DFT results

With DFT-LDA, we obtain for GeSi2O6 [No. 5] (+1.6% uniaxial strain parallel to [001]) (remark: doubtful) a harmonic average of the effective mass of holes over crystal directions of 3.541 mₑ.